Simulation summary

Crystal; Space group; Case; Functional; Result
Zr₅Ge₃O; P3̄1m; Pb on the Zr site (PbZr) (8-fold site), sublattice concentration 1/30; DFT (r2SCAN); "a-axis lattice constant 8.030 Å; c 5.629 Å; average of the 8 shortest interatomic distances from the doping site 2.893 Å; relative change in volume per atom 0.883 %"
Ba₄Ag₂Ga; R3̄m; Pt on the Ag site (PtAg), sublattice concentration 1/8; DFT (r2SCAN); "a-axis lattice constant 5.764 Å; c 27.90 Å; average of the 8 shortest interatomic distances from the doping site 3.377 Å; relative change in volume per atom -1.764 %"
CrIrGa₂; Fm3̄m; -; DFT-PBEsol; "a-axis lattice constant 6.027 Å; density ρ 11.64 g cm⁻³; mean NN distance 2.610 Å; shortest interatomic distance 2.610 Å"
MgB4; Pnma; Sb substituting for Mg, 12.5% Sb; DFT (r2SCAN); "a-axis lattice constant 5.461 Å; b 4.403 Å; c 7.578 Å; average of the 5 shortest interatomic distances from the doping site 2.515 Å; relative change in volume per atom 2.543 %"
IrPt₄Ni₅; P4/mmm; Pd on the Pt site (PdPt) (site 2 of 2), with 25% palladium; DFT-PBEsol; "a-axis lattice constant 2.667 Å; c 17.79 Å; average of the 12 shortest interatomic distances from the doping site 2.626 Å; relative change in volume per atom -0.315 %"
ordered Sn₀.₁Ge₀.₃Si₀.₆; Imm2; -; DFT (r2SCAN); "a-axis lattice constant 3.963 Å; b 3.963 Å; c 28.19 Å"
Zn₃InAlSe₆; R3; Sb on the Se site (SbSe) (next to 1 In and 3 Zn), sublattice concentration 1/18; DFT (r2SCAN); "a-axis lattice constant 6.960 Å; c 19.85 Å; average of the 4 shortest interatomic distances from the doping site 2.653 Å; relative change in volume per atom 1.747 %"
Cd4HgSe5; I-4m2; -; hybrid DFT (HSE06); "a-axis lattice constant 4.356 Å; c 30.67 Å; density ρ 5.965 g cm⁻³; mean NN distance 2.662 Å; shortest interatomic distance 2.660 Å"